## N₂H₄* → 2 NH₂* on Cp-precovered Ru(0001) (1.3 Cp/nm²), supercell area of 1.59 nm²
optB88-vdW//rev-vdW-DF2 results
remark: not checked against measurements
reaction energy with each species adsorbed separately: -1.87 eV

## splitting of Mo(PF₂)₂(PF₃)₂* into co-products Mo(PF₂)₂(PF₃)* and PF₃* on the (110) face of molybdenum
RPBE//rev-vdW-DF2 results
remark: this method puts whole depositions too far uphill; a ligand is bound by another atom than usual
reaction energy with each species adsorbed separately: -0.32 eV